DFT results

Formula & Space group & Functional & Result \\
\hline
In$_{2}$Pd$_{2}$Au$_{7}$ & C2/m & MVS & density of states within about 0.4 eV of the Fermi level 0.350 states/eV per atom \\
CoFeTa$_{10}$ & I4/mmm & PBEsol & density of states within about 0.4 eV of the Fermi level 0.945 states/eV per atom; largest spin moment on one atom 0.055 μB \\